First-principles data

1. the reactant complex of the gas-phase reaction MoH2Cp2 + HOSiH2OSiH2OH → MoH(OSiH2OSiH2OH)Cp2 + H2, singlet; path: direct proton transfer from the second OH; second reactant: a molecular model of a pair of neighbouring silanols; surface modeled: silica: PBE0-D3(BJ)//ωB97X-D3(BJ) (remark: not checked against measurements) ΔH(298 K) relative to separated reactants -61.8 kJ/mol
2. alpha-quartz GeO2, V_Ge–H_i complex, charge -1, C1 symmetry, local vibrational mode: the 3rd highest of 5, mostly of atoms other than the defect's H and O, in a phonon gap: PBEsol at r2SCAN's lattice (remark: its lab check passed, but had no case like this) harmonic wavenumber for a supercell of 72 lattice sites with single-k-point sampling 770 1/cm